Computed values

Crystal & Case & Theory & Remark & Result \\
\hline
clean (110) surface of tungsten & reaction [C3H7O]* + HfCl4 → Cl* + [C3H7O]HfCl3 at a full inhibitor layer of isopropanol (bound by iPrOH → C3H7O* + ½ H2; 4.0 per nm²), 1.48 nm² supercell & r2SCAN+rVV10 & an unconfirmed saddle & d$_{TS}$(Hf–O), reacting atoms 3.04 Å; d$_{TS}$(Hf–Cl), reacting atoms 2.37 Å; d$_{TS}$(Cl–W), reacting atoms 3.67 Å \\
amorphous SiO$_2$ surface with an OH density of 4.1 nm⁻² & reaction [C2H3O2]* + HfCl4 → Cl* + [C2H3O2]HfCl3 at a full inhibitor layer of acetic acid (bound by AcOH + OH* → C2H3O2* + H2O; 3.4 per nm²), less one molecule per cell,, 1.45 nm² supercell & r2SCAN+rVV10 & one patch of a glass that a learned potential made; the slab has a lower form & d$_{TS}$(Hf–O), reacting atoms 2.48 Å; d$_{TS}$(Cl–Si), reacting atoms 2.49 Å; d$_{TS}$(Hf–Cl), reacting atoms 2.51 Å; d$_{TS}$(O–Si), reacting atoms 1.83 Å \\